With LC-ωPBE-D3(BJ)/SMD//B3LYP-D4, we obtain for cleavage of the Si–C bond in SiF3-CH3, a molecular model of low-k organosilicate glass, by the HF2⁻ ion in water (4 additional explicit water molecules, 1 M etchant, associative mechanism) (remark: this method missed its lab check) a Gibbs energy of the reactant complex relative to the separated reactants (25 °C) of 29.0 kJ/mol, a Gibbs energy of the first transition state relative to the separated reactants (Si-F forms, 25 °C) of 39.7 kJ/mol, a Gibbs energy of the first intermediate relative to the separated reactants (adduct, 25 °C) of 7.3 kJ/mol, a Gibbs energy of the second transition state relative to the separated reactants (Si-F forms and H transfer, 25 °C) of 36.0 kJ/mol, a Gibbs energy of the second intermediate relative to the separated reactants (adduct, 25 °C) of 30.7 kJ/mol and a Gibbs energy of the third transition state relative to the separated reactants (Si-C breaks and 3 H transfers, 25 °C) of 116.1 kJ/mol.
With DFT-r2SCAN, we obtain for Mg at the Hf position (Mg_Hf) in monoclinic hafnium dioxide (remark: this charge state isn't settled) a distance from the Mg atom to its nearest neighbour, O (charge +1) of 2.04 Å and a displacement of the Mg atom from the lattice site (charge +1) of 0.42 Å.
With r2SCAN-D4//ωB97X-D3(BJ), we obtain for electron-induced heterolytic cleavage of gas-phase MoBr into the Mo cation and the Br anion (remark: not checked against measurements) a thermochemical threshold energy at 0 K of 7.36 eV.
With optB88-vdW//rev-vdW-DF2, we obtain for the dissociation of adsorbed NBN into adsorbed BN and N on Mo(110) (remark: the same calculation in rev-vdW-DF2 missed its lab check) an activation barrier from the adsorbed reactant of 0.98 eV.
With PBE0-D3(BJ), we obtain for gaseous Sn(NEt2)4 a shortest Sn-N distance (centre to ligand) of 2.021 Å, a longest Sn-N distance (centre to ligand) of 2.047 Å, an intrinsic atomic orbital charge on the central Sn of 1.44 e and a Bader charge on the central Sn of 2.17 e.
With transition-state theory on rev-vdW-DF2//r2SCAN+rVV10, we obtain for the reaction RuO4 → RuO4* (in which the surface's Si-N bond parts) at a full inhibitor layer of benzenethiol (bound by PhSH + NH2* → C6H5S* + NH3; 3.4 per nm²), less one molecule per cell, on a-Si3N4 with an areal density of 4.3 per nm² for NH2 and 4.3 per nm² for NH (1.16 nm² surface unit cell, gas-phase pressure of 10 Pa) (remark: not checked against measurements; a higher saddle may lie on the way; from a constrained structure, not a true saddle; its edge-sharing tetrahedra may be unusually reactive; one patch of a glass that a learned potential made; other bonds change too; the product can fall back, so it assumes a further step that takes 1 s; the slab has a lower form; with estimated vibrations) a log10 of the net rate per site in s⁻¹, ignoring competing reactions (150 °C) of -27.0, a log10 of the net rate per site in s⁻¹, ignoring competing reactions (250 °C) of -21.9 and a log10 of the net rate per site in s⁻¹, ignoring competing reactions (350 °C) of -20.1.
With DFT-r2SCAN, we obtain for oxygen vacancy (V_O) in low-density amorphous InGaZnO4 (ρ = 5.53 g/cm³) (average over sites) (remark: a learned potential made the glass; probably too shallow; leaves out levels buried in the valence band, so may be too shallow; some of its traps are shallow in r2SCAN, and may ionise in a larger cell) a filled Kohn-Sham defect level relative to the conduction band minimum (charge 0) of -0.76 eV.
Calculations on wurtzite GaN containing 8.33 at.% neodymium relative to total cations (zero stress, one Ga44Nd4N48 special quasirandom structure (SQS)) with DFT-HSE06 (remark: this method missed its lab check; 4f levels left out) yield a calculated band gap (counting any defect levels) of 3.0 eV.